DFT results

MACE-MPA-0 (machine-learned potential) run on HfTiN2 in P-6m2 finished: C44 = 126.3 GPa, Voigt-Reuss-Hill Poisson ratio ν_VRH = 0.246, aggregate compressional wave velocity V_P = 6.906 km/s, polycrystalline shear wave velocity = 4.008 km/s, Debye temperature from elastic constants = 602.5 K
DFT-PBE run on W3TaMo2B2P2 in Pm finished: DOS near E_F (about ±0.4 eV) = 0.524 states/eV per atom
HSE06@PBE run on rhombohedral aluminum(III) oxide(11-20) in R3m, #160, 6.1 Å film finished: computed band-gap energy = 5.65 eV [observed: bulk Al2O3 (α, R-3c): band gap 8.8 eV (direct)]
PET-OMAD-S (machine-learned potential) run on monoclinic PtSi2Ti in P2_1/m, #11 finished: E_form = -0.64 eV atom⁻¹
vdW-DF2 run on hexagonal hafnium(III) nitride(10-10) in P6_3/mmc, #194, 10.9 Å film finished: DOS near E_F (about ±0.2 eV) = 0.373 states/eV per atom
DFT-PBE run on zinc-blende BP in F-43m, (110) surface, 9.6 Å film finished: computed band-gap energy = 0.51 eV [observed: bulk BP (F-43m): band gap 2.0 eV (298 K)]
DFT-r2SCAN run on rhombohedral Al4AsIn4P4Sb3 in R3m, #160, Pb_{In} defect (next to 3 P and 1 Sb), 1 in 8 (remark: doubtful: it includes the strain energy of another functional's geometry) finished: energy of substitution = 1.49 eV
Stillinger-Weber (force field) run on rhombohedral SSeZn2(11-20) in R3m, #160, 7.9 Å film finished: surface energy = 1.04 J/m²
DFT-PBEsol run on chalcopyrite silver selenogallate(110), 8.6 Å film finished: surface energy = 0.38 J/m²
DFT-PBEsol run on orthorhombic O6SnTi2 in C222, #21 finished: cell volume per atom = 20.9 Å3/atom
DFT-PBEsol run on monoclinic BrCdS2Sb in C2/m, #12, Si_{Sb} defect, 25% Si finished: net spin magnetisation per cell = 1 μB, maximum spin magnetic moment on a single atom = 0.203 μB
PW91 run on orthorhombic bismuth thioiodide(010) in Pnma, #62, 8.3 Å film finished: ionization potential = 6.02 eV [observed: BiSI (Pnma): ionisation energy 6.1 eV (approximate, BiOI contamination on sample surface)]